{"compound": "amorphous In-Ga-Zn oxide (In:Ga:Zn = 5:1:3)", "system": "Zn atom (bonded to 4 O and 1 H; to 4 O without the defect; 1.99 Å from the defect) at an O vacancy holding two H (charge 0; as two H on metals; the missing O was bonded to 2 In and 1 Zn; nearest metals In at 2.1 Å, In at 2.1 Å, Zn at 2.2 Å, In at 3.2 Å and Zn at 3.2 Å)", "method": "DFT-r2SCAN", "remark": "such values missed their lab check; a learned potential made the glass", "quadrupole coupling C_Q of ⁶⁷Zn [MHz]": 17.3, "field-gradient asymmetry η": 0.71}
{"compound": "amorphous SiO2 with 4.1 OH groups/nm²", "system": "Ga atom (bonded to 3 O of the surface) of the adsorbed product of the step O-H* + (O)2GaEt* → (O)3Ga* + C2H6 (earlier: GaEt3 binds at O-H and loses Et as C2H6, then the grafted group loses Et as C2H6 to another O-H), surface concentration Γ = 0.69 nm⁻²", "method": "r2SCAN ΔSCF on r2SCAN+rVV10 geometries", "remark": "not checked against measurements; one small patch, and a learned potential made the glass; the surface is metastable, as it has a lower form; the product may have lower forms", "core-level Ga 2p3/2 binding-energy shift (relative to Ga bonded to 3 C in gaseous GaEt3) [eV]": 2.50, "initial-state part of the Ga 2p3/2 shift (relative to Ga bonded to 3 C in gaseous GaEt3) [eV]": 2.22, "final-state (screening) part of the Ga 2p3/2 shift (relative to Ga bonded to 3 C in gaseous GaEt3) [eV]": 0.28}